the aqueous oxidation of the Ge-Sn bond of GeF3-SnH3 (a cluster model of GeSn) by H2O2, 3 further explicit waters, etchant at 1 mol/L, multistep oxidation | ωB97M-V/SMD//B3LYP-D4 (remark: this method missed its lab check) | electronic energy change from the separated reactants to the first intermediate (adduct): -28.6 kJ mol⁻¹ | electronic energy of the second transition state relative to the separated reactants (Sn-O forms, Ge-Sn breaks and Ge-O breaks): 8.9 kJ/mol | electronic energy of the second intermediate relative to the separated reactants (with the bond broken and nothing in its place): -37.1 kJ/mol | electronic energy of the third transition state relative to the separated reactants (Sn-O forms and Sn-O breaks): -4.7 kJ/mol | electronic energy of the third intermediate relative to the separated reactants (with the bond broken and nothing in its place): -20.3 kJ/mol
breaking of the silicon–silicon bond in SiF3-Si(SiH3)2GeH3 (a molecular model of SiGe) by the F⁻ ion in water, 3 extra explicit H2O, [etchant] = 1 M, associative pathway | ωB97M-V/SMD//B3LYP-D4 (remark: this method missed its lab check) | electronic energy change from the separated reactants to the first intermediate (adduct): -99.2 kJ mol⁻¹ | relative electronic energy of TS2 (Si–O bond forming, separated reactants = 0): -83.5 kJ mol⁻¹ | electronic energy of the adduct intermediate IM2 with respect to the separated reactants: -100.9 kJ mol⁻¹ | electronic energy of the third intermediate relative to the separated reactants, with the bond broken and a new group on the center: -72.2 kJ mol⁻¹ | electronic energy of TS4 relative to separated reactants, 2 H transfers: -66.7 kJ mol⁻¹ | relative electronic energy of the product complex (separated reactants set to zero): -193.4 kJ mol⁻¹